| Compound | Space group | Theory | Remark | Mixing enthalpy with respect to P3m1 GaAlP2 and P3m1 GaAlSb2 [meV atom⁻¹] |
|---|---|---|---|---|
| Ga2Al2SbP3 | P3m1 | LAK | doubtful: it includes the strain energy of another functional's geometry | 99.64 |